DFT results

Crystal; Space group; Method; Result; experiment
LuMo6AsS7; P1; r2SCAN; E_f -0.90 eV per atom; -
CdI2; P42/nmc; PBE; "ρ 4.19 g/cm³; cohesive energy per atom 1.74 eV per atom"; "CdI2 (phase not stated): cohesive energy 126.4 kcal/mol (298 K); CdI2 (α (C6), P-3m1): density 5.67 g/cm³"
TlCsO2; R-3m; PBEsol, at 300 K with vibrations; vibrationally corrected PBEsol equilibrium volume at 300 K 18.27 Å3/atom; -
Mg2MnZn; F-43m; r2SCAN; "site magnetic moment (max.) 4.07 Bohr magnetons; μ_0M_s 0.67 T; magnitude of the spin polarization at the Fermi level 34 %; min(E_non-FM) − EFM 139.2 meV per magnetic atom"; -
Tc2USb; Fm-3m; PBE; cell volume per atom 18.4 Å3/atom; -
cubic WMgPb2O6; -; r2SCAN; net spin moment 0.00 μB/atom; -
Rb2CuCl4·2H2O; P4_2/mnm; r2SCAN+rVV10; "ρ 3.06 g/cm³; energy relative to competing phases -3 meV/atom; cohesive energy per atom 3.41 eV per atom"; -
Fe3NiLi4O8; P2/m; r2SCAN; net spin moment 0.00 μB/atom; -
WZnPb2O6; Pmn2_1; DD-r2SCANH with spin-orbit coupling; DD-r²SCANH Eg(min. direct) − Eg(fundamental) 0.05 eV; -
EuCa3O4; Pm-3m; r2SCAN; net spin moment 0.88 μB/atom; -
GaMnLiF7; P-1; r2SCAN+U; cell volume per atom 10.9 Å3/atom; -
NiTh2C3; Immm; r2SCAN; "ρ 10.14 g/cm³; cohesive energy per atom 6.70 eV per atom; electronic DOS g(EF) 0.53 per eV per atom"; -